First-principles data

MgGaAs [C2], (0 0 1)-oriented surface, 15.0 Å film by DFT-r2SCAN -> workfunction 3.27 eV
Ca3YAl8 [P3m1] by EV93 -> DOS within ~0.4 eV of E$_{F}$ 0.516 states/eV per atom